Simulation summary

At the GGA-PBEsol level, Zr2Ta2Cu intermetallic in I4/mmm, No. 139 shows an enthalpy of formation of -0.02 eV per atom.
According to GGA-PBEsol, ordered Ga0.8In0.2As in I-4m2, No. 119 has an enthalpy of formation of -0.28 eV per atom.
According to r²SCAN, Si2Sb2Te3Se3 in P1, No. 1 (remark: doubtful: it includes the strain energy of another functional's geometry) has an enthalpy of formation of -0.26 eV per atom.
At the r²SCAN level, Cs4BeAs2 (cesium beryllium arsenide) in R-3m, No. 166 shows an enthalpy of formation of -0.56 eV per atom.
According to GGA-PBEsol, AuCuAl2Te4 in I-42m has an enthalpy of formation of -0.25 eV per atom.
According to r²SCAN, MgSc2In intermetallic in Pmmm, No. 47 has an enthalpy of formation of -0.33 eV per atom.
According to r²SCAN, HgSn3Te3Se in Amm2, No. 38 has an enthalpy of formation of -0.25 eV per atom.
According to PET-MAD-S 1.6 (machine-learned potential), K3LuBrCl5 in P1, No. 1 has an enthalpy of formation of -2.39 eV per atom.
According to r2SCAN+SOC, OsPdP in F-43m has an enthalpy of formation of -0.21 eV per atom.
At the r²SCAN level, Al4SeS3H4 in P1, No. 1 (remark: doubtful: it includes the strain energy of another functional's geometry) shows an enthalpy of formation of -0.65 eV per atom.
According to r²SCAN, Ti3Fe3Ir3InGa2 in Imm2, No. 44 has an enthalpy of formation of -0.50 eV per atom.
At the PET-OMat-S (machine-learned potential) level, Ba2Al7Si (barium aluminum silicide) in P-4m2, No. 115 shows an enthalpy of formation of -0.21 eV per atom.
At the WC level, CsRbH2S2 in Pm (remark: doubtful: it includes the strain energy of another functional's geometry) shows an enthalpy of formation of -0.80 eV per atom.
At the RPA@r2SCAN level, SrAsH in P21/m, No. 11 shows an enthalpy of formation of -0.82 eV per atom.
At the HSE level, LaPdP (lanthanum palladium phosphide) in P63/mmc, No. 194 shows an enthalpy of formation of -1.54 eV per atom.
At the r2SCAN+D3(BJ) level, Bi3S3Te2 in I4/mmm, No. 139 shows an enthalpy of formation of -0.10 eV per atom.